DFT results

ordered GaP₀.₂As₀.₈ in R3m by PBEsol -> transverse wave speed cT in a polycrystalline solid 2.972 km/s, Debye temperature from elastic wave velocities 349.6 K